Simulation summary

Crystal, Space group, Functional, CIELAB lightness L*, CIE 1976 a* coordinate, CIELAB yellow-blue coordinate b*, Chroma in the CIE L*a*b* colour space
Y2GeSi, "Amm2, #38", DFT-r2SCAN, 70, 2, -5, 6
Nb3IrS8, "C2/m, #12", r2SCAN+rVV10, 64, -3, 7, 7
GaZnY, "Immm, #71", DFT-r2SCAN, 72, 8, 3, 9
YNiSi, P-6m2, DFT-r2SCAN, 82, -3, 26, 27